Q: What does ωB97X-D3(BJ) give for the transition state for the gas-phase ligand-exchange reaction WH₃F₃ + SiH₄ → WH₄F₂ + SiH₃F (singlet reaction channel)?
A: The bond-breaking W···F distance is 2.14 Å, the breaking-bond W-F MBO is 0.33, the bond-breaking Si···H distance is 1.72 Å, the breaking-bond Si-H MBO is 0.49, the forming W–H bond length is 1.89 Å and the MBO(W···H) for the bond being formed is 0.37.

Q: What does ωB97X-D3(BJ) give for the reactant complex of the gas-phase protolysis W(OH)F5 + H2O → W(OH)2F4 + HF (singlet)?
A: The W-F internuclear distance for the bond broken in going from reactants to products is 1.88 Å, the MBO of the W–F bond that breaks in the reaction is 0.93, the H-O internuclear distance for the bond broken in going from reactants to products is 0.97 Å, the MBO of the H–O bond that breaks in the reaction is 0.97, the W-O bond distance (bond that forms during the reaction) is 3.80 Å and the W-O MBO (bond formed on reaction) is 0.03.

Q: What does ωB97X-D3(BJ) give for the vapor-phase conversion of WH(O)F₃ and AlH₃ into WH₂(O)F₂ and AlH₂F by exchange of ligands?
A: The d(W-F) for the reacting bond of reactant 1 is 1.85 Å, the Mayer bond order (MBO) of the reactive W–F bond in the first reactant is 1.03, the net charge on the W atom in reactant 1 by Hirshfeld partitioning is 0.90 e, the length of the reacting Al–H bond in the second reactant is 1.59 Å, the Mayer bond order (MBO) of the reactive Al–H bond in the second reactant is 0.95 and the Hirshfeld atomic charge q(Al) in the second reactant is 0.49 e.

Task: estimate the ωB97X-D3(BJ) result for the transition state for the gas-phase ligand-exchange reaction WHF₅ + AlH₃ → WH₂F₄ + AlH₂F (spin multiplicity 1, reaction step 2/2).
Answer: W-F internuclear distance for the bond broken in going from reactants to products 2.15 Å, MBO of the W–F bond that breaks in the reaction 0.37, Al-H internuclear distance for the bond broken in going from reactants to products 2.01 Å, MBO of the Al–H bond that breaks in the reaction 0.16, W-H bond distance (bond that forms during the reaction) 1.74 Å and W-H MBO (bond formed on reaction) 0.74